DFT results

r²SCAN gives Ge5SSe3Te [R3m, #160] (ordered, space group R3m, 7% unlike pairs) an energy relative to the R3m order with 29% unlike pairs of 0.664 meV/atom.